We ran rev-vdW-DF2//r2SCAN+rVV10 on the etch step Cl2(g) → Cl (held as an anion, near the surface but with no covalent bond to it) + Cl (on a further Si and a further Si), with the surface's Si-Si parted (the first reaction of Cl2 near the Ge-Si back bond of (*Si)2(*SiCl)GeCl; Ge in place of the reacting Si atom) on Si(100)-(2×1) slab fully Cl-capped at the dimers, one Cl per dimer atom (surface area of 1.18 nm² per cell) (remark: not checked against measurements) and found that its adsorption energy before reaction (negative if bound) is -0.19 eV and its reaction energy referenced to the separated reactants is 0.22 eV. We ran r2SCAN+rVV10 on the etch step (*O)2SiCl2 + HF(g) → (*O)SiCl2F + *OH (HF breaking the Si-O back bond; once the site has reacted with 1 HCl) on SiO2(101) surface in the α-cristobalite phase with a silanol number of 4.9 OH/nm² (single silanols) (simulation cell of 1.63 nm²) (remark: not checked against measurements) and found that its reactant adsorption energy (negative if bound) is -0.64 eV, its ΔE_rxn from isolated reactants to product is -0.05 eV and its reaction energy E_rxn of product formation at the best site located, referenced to infinitely separated reactants is -0.55 eV.